Calculated properties

- amorphous phase of InGaZnO₄ (3 K/ps quench), In atom (neighbours O at 2.05, 2.07, 2.18, 2.29 and 2.31 Å; nearest metal Ga at 3.11 Å; 2.08 Å from the defect) at an O vacancy holding one H (charge 0; as H on metal; the missing O was bonded to 1 In, 1 Ga and 2 Zn; nearest metals Ga at 2.0 Å, In at 2.1 Å, Zn at 2.1 Å, Ga at 2.9 Å and Zn at 3.3 Å): DFT (r2SCAN) (remark: not checked against measurements; a learned potential made the glass; this method's Ga and In couplings were 30 to 70% too small in two measured radicals; the isotropic part lacks core polarization; this form is never the stable one in HSE06) a_iso(¹¹⁵In) 682 MHz, smallest-magnitude principal value of the ¹¹⁵In hyperfine tensor 638 MHz, ¹¹⁵In hyperfine interaction along the principal axis of second-strongest coupling 646 MHz, largest-magnitude principal value of the ¹¹⁵In hyperfine tensor 763 MHz